| formula | system | method | result |
|---|---|---|---|
| pre-reaction complex of the gas-phase protolysis WBr₅ + PH₃ → W(PH₂)Br₄ + HBr | spin multiplicity 2 | ωB97X-D3(BJ) | d(H–Br) for the bond formed by the reaction 3.09 Å; Mayer bond order of the H–Br bond formed in the reaction 0.00 |
| the reactant complex of the gas-phase protolysis ScBr2F + HF → ScBrF2 + HBr | singlet | ωB97X-D3(BJ) | d(H–Br) for the bond formed by the reaction 2.26 Å; Mayer bond order of the H–Br bond formed in the reaction 0.13 |
| Ta(NH₂)₂Br₃ + NH₃ → Ta(NH₂)₃Br₂ + HBr protolysis transition state in the gas phase | singlet pathway | ωB97X-D3(BJ) | interatomic distance R(H-Br) of the incipient bond 1.57 Å; H–Br Mayer bond order (forming bond) 0.71 |